Calculated properties

[DFT (PBEsol)] BaSr2Cl6 (space group P-6): bulk modulus = 42 GPa
[rigid-ion Morse (force field)] magnesium zinc oxide MgZnO₂ (space group No. 160), (11-20) slab, 9.8 Å thick film: surface energy = 1.28 J/m²
[DFT (PBE)] Hf₂SnS₃Se₃ (space group No. 8) (remark: doubtful: the gap is so narrow that the bands may be inverted): hole mass (harmonic mean over directions) = 0.446 m_e
[DFT (LDA)] indium gallium aluminum oxide In₂GaAlO₆ (space group No. 187), neutral v_{O} (next to 3 Al), vs. pure elements, 30 atoms/cell: formation energy = 6.76 eV